Computed values

amorphous In-Ga-Zn oxide (In:Ga:Zn = 1:4:1), O atom (bonded to 3 Ga; 3.66 Å from the defect) at interstitial H (charge +1; as a hydroxyl; nearest metals Ga at 2.4 Å, Zn at 2.5 Å, Ga at 3.1 Å, Ga at 3.2 Å and Ga at 3.3 Å) by HSE06 on r2SCAN geometries (remark: such values missed their lab check; a learned potential made the glass; includes a lasting rearrangement of the glass) → ¹⁷O NMR quadrupolar coupling parameter C_Q 5.78 MHz
amorphous In-Ga-Zn oxide (In:Ga:Zn = 3:1:2), O atom (bonded to 3 In and 1 Ga; 3.24 Å from the defect) at interstitial H (charge +1; as a hydroxyl; nearest metals Ga at 2.3 Å, In at 2.7 Å, In at 2.7 Å, In at 2.9 Å and In at 2.9 Å) by HSE06 on r2SCAN geometries (remark: such values missed their lab check; a learned potential made the glass; includes a lasting rearrangement of the glass) → ¹⁷O NMR quadrupolar coupling parameter C_Q 2.63 MHz